Computed values

crystal; symmetry; case; method; remark; average electron effective mass [m0]; experimental value
Cs2SiH6; Fm-3m; -; HSE06; -; 0.43; -
C4H6AuF6N2P; Pa-3; +2% uniaxial strain along [110], other dimensions held; r²SCAN+D3(BJ); doubtful: the cells may differ in a second way, such as a distortion that only some of them made, so their differences needn't come from the stated change; 2.48; -
RbY2TlSe4; P-6m2; -; rMS-RPBEl; -; 0.76; -
AgAlO2; P63/mmc; +3.6% shear strain between [11-20] and [1-100]; WC; -; 0.49; -
C5H4N2O3Se2; P-1; -; LDA; -; 2.65; -
MgTa2O6; P4_2/mnm; -3% [110] uniaxial strain; PBEsol; -; 1.32; -
MgHgZnTe3; Imm2; +5.4% shear strain between [010] and [001]; TPSS; -; 0.08; -
ordered ZnSe0.2Te0.8; I-4m2; -; PBEsol; -; 0.08; -
CuAgCdSiSe2Te2; C2; -; r2SCAN; -; 0.10; -
Rb2LiAsF6; Fm-3m; -3.6% [001] uniaxial strain; AM05; doubtful; 1.46; -
Al6Si5; R-3c; P = 20 GPa; r2SCAN; -; 0.21; -
Mg4Zn3O7; R-3m; -; LAK; -; 0.37; -
MnGeO2; Cmc2_1; (010) biaxial strain, ε = -1%; r²SCAN+rVV10; -; 0.57; -
C6H8O4; P1; +3.6% biaxial strain in the (010) plane, other dimensions held; rVV10; doubtful; 3.02; -
Ba3RhC3N3; P6_3/m; +0.8% [11-20] uniaxial strain; PBEsol; -; 0.74; -
ordered GeSe0.25Te0.75; Pm; -0.8% [100] uniaxial strain; rev-vdW-DF2; doubtful: the cells may differ in a second way, such as a distortion that only some of them made, so their differences needn't come from the stated change; 0.29; -
ScGaN2; P3m1; at 1.5 GPa; GLLB-SC; -; 0.24; -
PF4; P1; -; rev-vdW-DF2; -; 1.21; -
ZnSiPSb; Cc; at the lattice parameters of ZnSiPAs; TASK; -; 0.34; -
MgHF; Pmn2_1; -; TASK; -; 0.53; -
Ta3V3N10; Amm2; -; r2SCAN; doubtful; 0.86; -
CaHfN2; P4/nmm; -; MS2; doubtful; 0.35; -
Zn3SSeTe; Imm2; +1.5% [010] uniaxial strain; vdW-DF; -; 0.12; -
3R-MoSe2; R3m; -1% [0001] uniaxial strain; GFN1-xTB (tight binding); doubtful: it relaxed to a cell whose proportions differ from the given one's by over 8%; 0.93; MoSe2 (P63/mmc): electron mass 0.8 m_e (monolayer)
ScAgS2O8; C2/m; -; PBEsol+U; -; 2.20; -
C24H16S2; P21/c; -; r²SCAN+D3(BJ)-ATM; -; 1.89; -
HBr phase III; -; (001) biaxial strain, ε = -1.2%; rev-vdW-DF2; -; 0.37; -
LaYO3; P-6m2; -; LDA; -; 0.52; -
CH8N4O4Te; P-1; -; HSE06+D3(BJ); -; 0.95; -
C18H10Cl2; P-1; -; HISS; doubtful; 3.75; -
LiRhSe2; P-3m1; -; r²SCAN+rVV10; doubtful; 0.53; -
rhombohedral double perovskite Ba2BiTaO6; -; -; PBEsol; -; 0.48; -